First-principles data

## tetragonal W2MoGa2 [P4/mbm, #127]
DFT (r2SCAN) results
formation energy: 0.25 eV/atom

## monoclinic Pd2Al [C2/m, #12]
PET-OMat-S (machine-learned potential) results
formation energy: -0.77 eV/atom

## LiNbO3-type MgTiO3, -2% (0001) biaxial strain
DFT (r2SCAN) results
electron effective mass: 1.85 m_e

## cubic LiAu2F4 [Fd-3m, #227]
DFT (LDA) results
formation energy: -1.27 eV/atom

## rhombohedral Zn3InAlTe6 [R3, #146]
GW (G0W0 from HSE06) results
computed smallest direct gap: 2.346 eV

## monoclinic SiSe2 [P21/c, #14], [010] axis strained uniaxially by -3%
PBE0-1/3 results
computed smallest direct gap: 4.476 eV

## tetragonal Cu8Ru [I4/mmm, #139]
hybrid DFT (HSE06) results
density of states within about 0.2 eV of the Fermi level: 0.368 states/eV per atom
shear modulus (Hill average): 44.74 GPa
Young's modulus (Hill average): 121.6 GPa
elastic constant C11: 239.6 GPa
elastic constant C12: 71.19 GPa
elastic constant C13: 123.8 GPa

## tetragonal Ir4HgIn3 [P4/mmm, #123]
DFT (LDA) results
density of states within about 0.2 eV of the Fermi level: 0.292 states/eV per atom

## rhombohedral Sc4Pt2PdCu [R-3m, #166]
PBEsol+DMFT results
largest lasting moment of a d shell in the paramagnet: 0.015 μB
largest instantaneous moment of a d shell: 0.741 μB
mass enhancement of the quasiparticles: 1.003

## Na2CaBr4 [I4/mmm]
DD-PBE0 results
computed smallest direct gap: 6.005 eV

## hexagonal ScTiNi [P-62m, #189]
r2SCAN+rVV10 results
formation energy: -0.33 eV/atom

## cubic C4H12Br4FeAs [F-43m, #216]
rVV10 results
hole mass (harmonic mean over directions): 1.052 m_e
shear modulus (Hill average): 5.38 GPa
Young's modulus (Hill average): 13.76 GPa
elastic constant C11: 17.28 GPa
elastic constant C12: 6.95 GPa
elastic constant C44: 5.52 GPa

## orthorhombic NiPt [Amm2, #38], [001] axis strained uniaxially by +1%
PBEsol+DMFT results
largest lasting moment of a d shell in the paramagnet: 0.454 μB
largest instantaneous moment of a d shell: 1.066 μB
mass enhancement of the quasiparticles: 1.794

## C16H11N3 [P-1], at 1 GPa
HLE16 results
hole mass (harmonic mean over directions): 3.260 m_e

## tetragonal Sr2NiO2Cl2 [I4/mmm, #139], ferromagnetic (101) planes stacked antiferromagnetically
hybrid DFT (HSE06) results
magnetic moment: 0.00 μB/atom

## MnSnNi6 [P4/mmm]
AM05 results
remark: doubtful: it includes the strain energy of another functional's geometry
formation energy: -0.13 eV/atom

## cubic SiTe2 [Pa-3, #205]
rVV10 results
density of states within about 0.4 eV of the Fermi level: 0.547 states/eV per atom
energy relative to the octahedral (1T) structure: 106.6 meV/atom

## tetragonal MgGa6Al [P4/mmm, #123], at a pressure of 7.5 GPa
DFT-PBEsol results
density of states within about 0.2 eV of the Fermi level: 0.353 states/eV per atom

## trigonal RbCrTeO6 [P312, #149]
DFT (LDA) results
magnetic moment: 0.11 μB/atom

## cubic CrGa [Fd-3m, #227]
DFT-PBEsol results
magnetic moment: 0.00 μB/atom

## LiTiIrSn [F-43m]
hybrid DFT (HSE06) results
elastic constant C44: 106.0 GPa
Poisson's ratio (Hill average): 0.289
longitudinal speed of sound in a polycrystal: 5.231 km/s
transverse speed of sound in a polycrystal: 2.850 km/s
elastic Debye temperature: 381.7 K

## cubic BaMgBiTaO6 [F-43m, #216]
DFT-PBEsol results
volume: 12.8 Å³/atom

## monoclinic CaMg5Se6 [C2/m, #12], +1.6% (100) biaxial strain
PET-MAD-S 1.6 (machine-learned potential) results
energy relative to the unstrained cell: 4.285 meV/atom
mean in-plane stress, positive in tension: 1.985 GPa

## trigonal CaYLi2Sn2 [P-3m1, #164]
DFT-PBEsol results
volume: 23.5 Å³/atom